Computed values

[HISS] HfZrV6Ge4 in #38, +2.4% biaxial strain in the (001) plane: theoretical bandgap = 0.00 eV